Simulation summary

## amorphous InGaZnO4 (cooled at 270 K/ps), O atom (bonded to 1 In, 1 Ga and 1 Zn at 1.86 to 2.04 Å), defect-free, quenched sample 5
r2SCAN with semicore states results
remark: such values missed their lab check; a learned potential made the glass
¹⁷O quadrupolar coupling constant C_Q: 4.48 MHz